Calculations on MnZrV2O8 (manganese zirconium vanadium oxide) [C2/m] with r2SCAN+U yield an enthalpy of formation of -2.69 eV atom⁻¹.
With r2SCAN, we obtain for Cu3S2 [P-1] an enthalpy of formation of -0.19 eV atom⁻¹.
Calculations on Sr2CuAuAs2 (strontium copper gold arsenide) [Pmmn] with HSE06 yield a calculated band gap of 0.26 eV.
With HSE06, we obtain for sodium tantalum chloride [P312] a calculated band gap of 4.03 eV.
Calculations on NaF2 (sodium fluoride) [P-1] with r2SCAN+rVV10 yield a tensile modulus of 34 GPa.
Calculations on CrHfF6 (chromium hafnium fluoride) [I4/mmm] with r2SCAN yield an atomic volume of 17.2 Å³ per atom.
With r2SCAN, we obtain for SOCl2·H2O [P21] a calculated direct band gap of 3.70 eV.
With r2SCAN, we obtain for Li3NaSi4F20 [I41/a] an atomic volume of 11.2 Å³ per atom.